Compound & Symmetry & Case & Method & Remark & Result \\
\hline
ordered MgIn$_{0.8}$Ga$_{0.2}$ & P4/mmm & neutral vacant indium site (site 2 of 2), 40-atom host supercell, chemical potentials taken from the elemental phases & DFT (PBEsol) & doubtful & E$_{form}$ 0.97 eV \\
Sn$_{2}$CdPbTe$_{4}$ & P2/m & neutral vacant tellurium site (next to 1 Cd, 2 Pb and 3 Sn), 32-atom host supercell, chemical potentials taken from the elemental phases & SevenNet-0 (machine-learned potential) & - & E$_{form}$ 1.06 eV \\
Pb$_{3}$SeTe$_{2}$ & Pmmn & (010) facet, thickness t = 12.7 Å & hybrid DFT (HSE06) & - & calculated E$_{g}$ 1.47 eV \\
In$_{3}$Ni$_{2}$ & P$\bar{3}$m1 & substitutional ruthenium on the indium site (11-fold site), on 1 of 18 sublattice sites & hybrid DFT (HSE06) & - & electronic density of states near the Fermi level (within about 0.4 eV) 0.333 states/eV per atom \\
Al$_{3}$RhSc$_{3}$Si$_{2}$ & P$\bar{6}$2m & substitutional zinc on the aluminum site, on 1 of 9 sublattice sites & DFT (PBEsol) & - & electronic density of states near the Fermi level (within about 0.4 eV) 0.336 states/eV per atom \\
GaIn$_{2}$AlN$_{4}$ & I$\bar{4}$ & - & DFT (PBEsol) & - & G$_{H}$ 78.81 GPa; polycrystalline Young's modulus (Hill) 203.6 GPa; ΔE$_{mix}$ vs. I$\bar{4}$2m In$_{3}$GaN$_{4}$ and I$\bar{4}$2m Al$_{3}$GaN$_{4}$ 4.943 meV per atom; isotropic Poisson ratio (VRH) 0.292; empirically predicted hardness H$_{V}$ 11.90 GPa; longitudinal sound velocity v$_{l}$ (polycrystalline) 6.626 km/s \\
Ni$_{8}$Ta$_{5}$ & R$\bar{3}$m & (10$\bar{1}$1) facet, thickness t = 12.2 Å & hybrid DFT (HSE06) & - & work function φ 4.58 eV \\
AgCuIn2Te3S & Cm & - & r2SCANh & - & calculated E$_{g}$ 0.65 eV \\
TiHf$_{2}$Ge$_{2}$ & P4/mbm & neutral vacant hafnium site, 30-atom supercell & AM05 & - & electronic density of states near the Fermi level (within about 0.4 eV) 0.804 states/eV per atom \\
Fe$_{3}$Sr$_{4}$LiO$_{12}$ & Im$\bar{3}$m & neutral vacant iron site, 40-atom supercell & DFT (r2SCAN) & - & average nearest-neighbor outward relaxation at the defect site 0.131 angstrom; largest displacement magnitude among host-lattice atoms 0.135 angstrom \\
Ga6AlInSe4S4 & Cm & - & PET-MAD-S 1.6+D3(BJ) (machine-learned potential) & - & G$_{H}$ 20.22 GPa; polycrystalline Young's modulus (Hill) 50.85 GPa; largest normal-mode wavenumber at the simulation cell's Brillouin-zone center 427.8 cm-1; ΔE$_{mix}$ vs. P3m1 Ga$_{3}$AlSe$_{2}$S$_{2}$ and P3m1 Ga$_{3}$InSe$_{2}$S$_{2}$ -5.445 meV per atom; isotropic Poisson ratio (VRH) 0.257 \\
MgZrNi2Bi2 & I-42d & (110) surface, 4.4 Å film & DFT (LDA) & - & conduction band minimum below the vacuum level 3.90 eV \\